With r2SCAN with semicore states, we obtain for the 36 Zn atoms in non-crystalline In–Ga–Zn oxide with [In]:[Ga]:[Zn] = 2:1:3 (quenched sample no. 5, free of defects) (remark: such values missed their lab check; a learned potential made the glass) an average magnitude of the ⁶⁷Zn quadrupole coupling constant C_Q over all Zn atoms of 21.9 MHz, a magnitude of the ⁶⁷Zn quadrupole coupling constant C_Q averaged over the 29 atoms with 4 O nearest neighbors of 21.5 MHz and a magnitude of the ⁶⁷Zn quadrupole coupling constant C_Q averaged over the 6 atoms with 5 O nearest neighbors of 19.0 MHz.

Calculations on amorphous Ga-Zn oxide (Ga:Zn = 1:2) (defect-free) with r2SCAN with semicore states (remark: such values missed their lab check; a learned potential made the glass) yield a highest average absolute ⁶⁷Zn quadrupole coupling constant C_Q of 7 quenched models of 26.7 MHz, a 1σ quench-to-quench scatter of the mean absolute C_Q of ⁶⁷Zn (7 quenched samples) of 2.0 MHz, a mean size of the quadrupole coupling C_Q of ⁷¹Ga, mean over 7 quenched samples of 16.6 MHz, a mean size of the quadrupole coupling C_Q of ⁷¹Ga, lowest of 7 quenched samples of 15.4 MHz, a gallium-71 mean absolute C_Q (max of 7 quenched samples) of 18.5 MHz and a sample-to-sample 1σ of the mean ⁷¹Ga quadrupolar coupling strength C_Q, 7 quenched samples of 1.1 MHz.

Calculations on the 24 Zn atoms in non-crystalline In–Ga–Zn oxide with [In]:[Ga]:[Zn] = 1:3:2 (quenched sample no. 8, free of defects) with r2SCAN with semicore states (remark: such values missed their lab check; a learned potential made the glass) yield an average magnitude of the ⁶⁷Zn quadrupole coupling constant C_Q over all Zn atoms of 21.4 MHz, a magnitude of the ⁶⁷Zn quadrupole coupling constant C_Q averaged over the 19 atoms with 4 O nearest neighbors of 19.3 MHz and a magnitude of the ⁶⁷Zn quadrupole coupling constant C_Q averaged over the 3 atoms with 5 O nearest neighbors of 16.6 MHz.

Calculations on amorphous Ga-Zn oxide (Ga:Zn = 5:1) (defect-free) with HSE06 on r2SCAN geometries (remark: such values missed their lab check; a learned potential made the glass) yield a highest average absolute ⁶⁷Zn quadrupole coupling constant C_Q of 8 quenched models of 23.9 MHz, a 1σ quench-to-quench scatter of the mean absolute C_Q of ⁶⁷Zn (8 quenched samples) of 2.3 MHz, a mean size of the quadrupole coupling C_Q of ⁷¹Ga, mean over 8 quenched samples of 17.0 MHz, a mean size of the quadrupole coupling C_Q of ⁷¹Ga, lowest of 8 quenched samples of 15.8 MHz, a gallium-71 mean absolute C_Q (max of 8 quenched samples) of 18.4 MHz and a sample-to-sample 1σ of the mean ⁷¹Ga quadrupolar coupling strength C_Q, 8 quenched samples of 0.8 MHz.